DFT results

Within r2SCAN+rVV10, Pd ad-cluster of 3 atoms on a freestanding MoS2 sheet one layer thick, lacking one in 16 of its top S atoms (no reaction with the surface) (remark: this method missed its lab check; only one of the forms has an atom in the vacancy; the flat form isn't level) is found to have an energy of the heaped or upright form less the flat-lying form of 3.22 eV.

Within rev-vdW-DF2, an ordered monolayer of the carboxylic acid C12H24O2 (R-COOH → RCOO* + ½ H2, R = undecyl) on unmodified platinum (111) (molecules packed at 5 per nm², 1 to a cell) (remark: not checked against measurements) is found to have a reaction energy per molecule (from the uncoated surface and the gas, negative if favourable) of -1.08 eV, a reaction energy per area (from the uncoated surface and the gas, negative if favourable) of -5.4 eV/nm² and a work function of the uncoated surface of 5.98 eV.

an As vacancy near the Al2O3/GaAs(001) interface with As termination (6.5 Å into the GaAs from interface 1, the upper As-terminated (001) face of GaAs against Al2O3, at a site bonded to 4 Ga) was studied in hybrid DFT (HSE06) (remark: one site in one model; not converged with the cell's size; this method missed its lab check; includes rebonding), where its mass-weighted displacement ΔQ between the charge states (+1/-1) equals 11.0 amu^½ Å.

Within PBEsol on rescaled r2SCAN geometries, a freestanding 3.89-nm-thick (010)-oriented thin film of hafnium disilicide (Cmcm) (slab of 26 atomic layers cleaved to leave Si 2.10 Å above the underlying Hf plane on each face) is found to have a density of states at the Fermi level of 0.267 states/(eV atom).